DFT results

Boltzmann equation in r²SCAN gives Sc3Ga5O12 [Pm] (temperature: 300) a r²SCAN-calculated mean κph at 300 K of 12.56 W/m·K, a minimum over directions of the lattice thermal conductivity κl at 300 K from r2SCAN Boltzmann transport of 7.84 W/m·K, an anisotropy factor κ_lat(max)/κ_lat(min) at T = 300 K from the BTE with the r2SCAN meta-GGA of 2.45, a mode-averaged phonon linewidth normalized by frequency at 300 K with the r2SCAN meta-GGA of 1.3 % and a ratio of coherence conductivity κc to total lattice thermal conductivity κL at 300 K (BTE with the r2SCAN functional) of 3.81 %.
Boltzmann equation in r²SCAN predicts that ordered Mg0.8Zn0.2O [I4/m, No. 87] (temperature: 300) has a r²SCAN-calculated mean κph at 300 K of 18.7 W/m·K, a minimum over directions of the lattice thermal conductivity κl at 300 K from r2SCAN Boltzmann transport of 18.69 W/m·K, an anisotropy factor κ_lat(max)/κ_lat(min) at T = 300 K from the BTE with the r2SCAN meta-GGA of 1.00, a r2SCAN BTE mode-averaged phonon linewidth normalized by frequency at 300 K of 1.40 % and a ratio of coherence conductivity κc to total lattice thermal conductivity κL at 300 K (BTE with the r2SCAN functional) of 4.00 %.
Boltzmann equation in r²SCAN predicts that Cd2AsI [I-42d, No. 122] (temperature: 300) has a r²SCAN-calculated mean κph at 300 K of 0.60 W/m·K, a minimum over directions of the lattice thermal conductivity κl at 300 K from r2SCAN Boltzmann transport of 0.58 W/m·K, an anisotropy factor κ_lat(max)/κ_lat(min) at T = 300 K from the BTE with the r2SCAN meta-GGA of 1.06, a r2SCAN BTE mode-averaged phonon linewidth normalized by frequency at 300 K of 7.25 % and a ratio of coherence conductivity κc to total lattice thermal conductivity κL at 300 K (BTE with the r2SCAN functional) of 19.76 %.
Boltzmann equation in r²SCAN predicts that HgCdSeS [I2_12_12_1, No. 24] (temperature: 300) has a r²SCAN-calculated mean κph at 300 K of 0.785 W/m·K, a minimum over directions of the lattice thermal conductivity κl at 300 K from r2SCAN Boltzmann transport of 0.54 W/m·K, an anisotropy factor κ_lat(max)/κ_lat(min) at T = 300 K from the BTE with the r2SCAN meta-GGA of 1.68, a r2SCAN BTE mode-averaged phonon linewidth normalized by frequency at 300 K of 4.09 % and a ratio of coherence conductivity κc to total lattice thermal conductivity κL at 300 K (BTE with the r2SCAN functional) of 12.65 %.